DFT results

* monoclinic HfO$_{2}$ (P2$_{1}$/c), osmium-on-hafnium substitution, N↑ − N↓ equivalent to 3 μB at q = +1 and 2 μB at q = 0: r2SCAN + one-dimensional multiphonon theory with HSE06 coupling (remark: from an extrapolated curve; other routes probably dominate; such values missed their lab check badly, and real capture can be far faster) direct multiphonon capture cross-section at 300 K (electron capture at charge +1) 2e-22 cm²
* monoclinic InGaZnO$_{4}$ (P2/m), selenium-on-oxygen substitution, cation-ordered model, O sublattice site surrounded by 1 Ga + 3 In at 2.15 Å on average, spin moment 1 μB at charge +1 and 0 μB at charge 0, higher-energy local minimum at charge +1: HSE06 + one-dimensional multiphonon theory (remark: one charge is never the lowest (negative U); the carrier changes its orbital on the way; from an extrapolated curve; other routes probably dominate; such values missed their lab check badly, and real capture can be far faster) direct multiphonon capture cross-section at 300 K (hole capture at charge 0) 2.3e-16 cm², direct multiphonon capture cross-section at 150 K (hole capture at charge 0) 3.6e-16 cm², direct multiphonon capture cross-section at 450 K (hole capture at charge 0) 1.7e-16 cm², direct multiphonon capture coefficient at 300 K (hole capture at charge 0) 1.9e-09 cm³/s, activation energy of the capture cross-section near 300 K (hole capture at charge 0) -0.02 eV
* beta-Si$_{3}$N$_{4}$ (P6$_{3}$/m), platinum-on-silicon substitution, N↑ − N↓ equivalent to 0 μB at q = 0 and 1 μB at q = -1: HSE06 + one-dimensional multiphonon theory (remark: other routes probably dominate; depends on where the coupling is taken; such values missed their lab check badly, and real capture can be far faster) direct multiphonon capture cross-section at 300 K (hole capture at charge -1) 1.6e-17 cm², direct multiphonon capture cross-section at 150 K (hole capture at charge -1) 1.7e-17 cm², direct multiphonon capture cross-section at 450 K (hole capture at charge -1) 2.3e-17 cm², direct multiphonon capture coefficient at 300 K (hole capture at charge -1) 1.9e-10 cm³/s, activation energy of the capture cross-section near 300 K (hole capture at charge -1) 0.01 eV
* diamond cubic Si, interstitial hydrogen complexed with substitutional silver, N↑ − N↓ equivalent to 2 μB at q = 0 and 1 μB at q = -1: DD-r2SCAN + one-dimensional multiphonon theory with HSE06 coupling (remark: the spin is unsure; from an extrapolated curve; other routes probably dominate; such values missed their lab check badly, and real capture can be far faster) direct multiphonon capture cross-section at 300 K (hole capture at charge -1) 1.5e-24 cm²
* alpha-quartz SiO2 (P3221), interstitial O, net spin 1 μB at charge +1 and 0 μB at charge 0, in a metastable form at charge +1: HSE06 + one-dimensional multiphonon theory (remark: from an extrapolated curve; such values missed their lab check badly, and real capture can be far faster) direct multiphonon capture cross-section at 300 K (hole capture at charge 0) 2.1e-16 cm², direct multiphonon capture cross-section at 150 K (hole capture at charge 0) 2.5e-16 cm², direct multiphonon capture cross-section at 450 K (hole capture at charge 0) 1.9e-16 cm², direct multiphonon capture coefficient at 300 K (hole capture at charge 0) 1.2e-09 cm³/s, activation energy of the capture cross-section near 300 K (hole capture at charge 0) 0.00 eV
* 4H-SiC, cadmium-on-silicon substitution, Si_h site, net magnetic moment 2 μB when the charge is 0 and 1 μB when it is -1: DD-r2SCAN + one-dimensional multiphonon theory with HSE06 coupling (remark: from an extrapolated curve; other routes probably dominate; such values missed their lab check badly, and real capture can be far faster) direct multiphonon capture cross-section at 300 K (hole capture at charge -1) 4.6e-17 cm²
* wurtzite GaN (P63mc), interstitial Co, net spin 3 μB at charge +2 and 2 μB at charge +1: DD-r2SCAN + one-dimensional multiphonon theory with HSE06 coupling (remark: other routes probably dominate; depends on where the coupling is taken; such values missed their lab check badly, and real capture can be far faster) direct multiphonon capture cross-section at 300 K (hole capture at charge +1) 1e-22 cm²